Formula	Symmetry	Method	Bulk modulus [GPa]
Ba2CuF6	Cmce	r2SCAN+U+rVV10	68
Co4Pd3	I4/mmm	r2SCAN	193
ThNi5P2	Immm	r2SCAN	184
Tb3Rh2Cd3	P-62m	r2SCAN	81